Calculated properties

a C vacancy with N in place of Si beside it near the interface of SiO2 on the polar faces of 4H-SiC (3.8 Å into the 4H-SiC from interface 1, the Si face, (0001), of 4H-SiC against SiO2) was studied in HSE06 (remark: one site in one model; the defect moves or rebonds away from this site; this method missed its lab check), where its C-13 A_iso for the atom with the most unpaired spin in the -1 charge state equals 40.1 MHz.